First-principles data

According to r²SCAN+rVV10, monoclinic Tl2NbBr6 (P2_1/c, #14) has an E_form of -1.04 eV atom⁻¹.